First-principles data

RbKAl₂Cl₈ (Cmmm) / DFT (PBEsol) (remark: doubtful) / mh* (harmonic average over directions) 3.123 m_e
GaVO4 (Cmmm), at 10 GPa / DFT (PBE) / mh* (harmonic average over directions) 1.744 m_e
Zn3V2O8 (Cmce), +1.6% biaxial strain in the (100) plane / DFT (PBE) (remark: doubtful) / mh* (harmonic average over directions) 1.553 m_e
Ba₂HfTiO₆ (Fm-3m) / DFT (PBE) (remark: doubtful) / mh* (harmonic average over directions) 1.161 m_e
Sc5AlN6 (C2/m) / mBJ / mh* (harmonic average over directions) 0.447 m_e
PbSrTi₂O₆ (P4/mmm), P = 5 GPa / revTPSS / mh* (harmonic average over directions) 0.478 m_e
InGa₂AlO₆ (R3), (0001) plane strained biaxially by +1%, remaining dimensions unchanged / DFT (PBE) (remark: doubtful) / mh* (harmonic average over directions) 1.764 m_e
SnZnO₂ (P4mm), P = 1.5 GPa / r2SCAN+rVV10 / mh* (harmonic average over directions) 0.865 m_e
Ca₂PbSnO₆ (Pmm2) / DFT (PBE) (remark: doubtful) / mh* (harmonic average over directions) 1.648 m_e
β-P₄S₅, +1.5% [001] uniaxial strain / GLLB-SC (remark: doubtful) / mh* (harmonic average over directions) 1.555 m_e
Cd₆S₅Se (P3m1), (10-10) plane strained biaxially by +1.6%, remaining dimensions unchanged / GLLB-SC / mh* (harmonic average over directions) 0.476 m_e
BaCaTiSnO₆ (I-4) / DFT (PBE) (remark: doubtful) / mh* (harmonic average over directions) 1.458 m_e
Sr₃Ti₂SnO₉ (P4/mmm) / DFT (PBEsol) / mh* (harmonic average over directions) 1.119 m_e
Mo₂S₃Te (Pmn2₁) / PBE+D3(BJ) / mh* (harmonic average over directions) 0.930 m_e / modulus of rigidity (Hill average) 42.38 GPa / Young's modulus (Voigt–Reuss–Hill average) 101.9 GPa / ν (Hill average) 0.202
InSe, sheet, +2.4% uniaxial strain in its plane, at right angles to a shortest lattice vector, other dimensions held / DFT (PBE) (remark: doubtful) / mh* (harmonic average over directions) 3.303 m_e
TiO₂ (P3₂21) / LAK (remark: doubtful) / mh* (harmonic average over directions) 1.771 m_e [experiment: TiO2 (anatase, I41/amd): hole mass 0.8 m_e (298 K)]
Ge₅SiN₈ (R-3m) / WC / mh* (harmonic average over directions) 0.747 m_e
pyrochlore Y₂Zr₂O₇, -2.4% (001) biaxial strain / r2SCAN+rVV10 (remark: doubtful) / mh* (harmonic average over directions) 0.842 m_e
In₄Se₃S (P3m1) / DFT-LDA (remark: doubtful: the gap is so narrow that the bands may be inverted) / mh* (harmonic average over directions) 0.104 m_e
TaO₂F (P4₂/mmc), P = 1.5 GPa / DFT (PBE) (remark: doubtful) / mh* (harmonic average over directions) 2.165 m_e
Al₄TeSe₂S (R3m) / PBE+D3(BJ) / mh* (harmonic average over directions) 0.310 m_e
Ga₅P₃As₂ (R3m) / PW91 / mh* (harmonic average over directions) 0.138 m_e
W₃MoSe₄Te₄ (Pmm2), -2% [001] uniaxial strain / rev-vdW-DF2 (remark: doubtful) / mh* (harmonic average over directions) 1.147 m_e
Cd₂InGaO₅ (P6₃/mmc), -0.8% (10-10) biaxial strain / DFT (PBE) (remark: doubtful: the gap is so narrow that the bands may be inverted) / mh* (harmonic average over directions) 7.180 m_e
Ba₂CoSe₂O₆Cl₂ (Pnnm), -1% [010] uniaxial strain / DFT (PBEsol) (remark: doubtful) / mh* (harmonic average over directions) 6.261 m_e
MgSnSiO₅ (Amm2), +2.4% [001] uniaxial strain / r2SCAN meta-GGA (remark: doubtful) / mh* (harmonic average over directions) 2.840 m_e
perovskite KTaO₃ / r2SCAN meta-GGA (remark: doubtful) / mh* (harmonic average over directions) 1.469 m_e
Sn2SSe3 (P-3m1) / r2SCAN+D3(BJ) / mh* (harmonic average over directions) 0.668 m_e
Te₂P₂O₉ (Cc), +1% [100] uniaxial strain / DFT (PBE) / mh* (harmonic average over directions) 2.448 m_e
BiBr₃ (P6₃22) / DFT-LDA (remark: doubtful) / mh* (harmonic average over directions) 1.419 m_e
Pb₃TeO₆ (Cmcm) / rVV10 (remark: doubtful) / mh* (harmonic average over directions) 1.352 m_e
BaSrW₂O₈ (I-4) / DFT-LDA (remark: doubtful) / mh* (harmonic average over directions) 2.362 m_e